Computed values

[HSE06] BaCrO6SnSr (space group F-43m, cubic), under biaxial strain of -1.5% in the (001) plane: max. atomic spin moment ms = 1.962 Bohr magnetons